Computed values

Formula, Space group, System, Theory, Bader charge of the Sb atom (defect charge +2) [e], Bader charge of the Sb atom (defect charge +1) [e], Bader charge of the Sb atom (defect charge 0) [e], Bader charge of the Sb atom (defect charge -1) [e]
InAl3P4, P-43m, "Sb atom occupying an In lattice site (SbIn), atomically ordered alloy", r²SCAN, 0.87, 0.78, 0.74, 0.43